First-principles data

SevenNet-0 (machine-learned potential) gives BaHLi2P in #63 a bulk elastic modulus of 37 GPa.
SevenNet-l3i5 (machine-learned potential) gives PdPtSb2Yb2 in #115 a bulk elastic modulus of 75 GPa.
DFT (PBEsol) predicts that NaGaSb in C2/m has a bulk elastic modulus of 28 GPa.
MACE-MPA-0 (machine-learned potential) predicts that Ti2AlSi2 in Immm has a bulk elastic modulus of 159 GPa.
r2SCAN meta-GGA gives La2CoPtC in P4/mmm a bulk elastic modulus of 109 GPa.
MACE-MPA-0 (machine-learned potential) gives Ag2Co4TiW in #115 a bulk elastic modulus of 169 GPa.
PET-OMat-S (machine-learned potential) gives CCoReSi2Y2 in #8 a bulk elastic modulus of 127 GPa.
EAM (force field) gives Al5Pt2Ta in #139 (remark: doubtful: it relaxed to a cell whose proportions differ from the given one's by over 8%) a bulk elastic modulus of 117 GPa.
MACE-MPA-0 (machine-learned potential) gives CoCuAl2 in Imm2 a bulk elastic modulus of 128 GPa.
PET-MAD-S 1.6 (machine-learned potential) predicts that Al3SSe2 in #71 has a bulk elastic modulus of 66 GPa.
PET-OMat-S (machine-learned potential) gives full-Heusler ZrCo2Ga in Fm-3m a bulk elastic modulus of 154 GPa.
PET-OMAD-S (machine-learned potential) gives CdGa4Bi4Se in R3m a bulk elastic modulus of 42 GPa.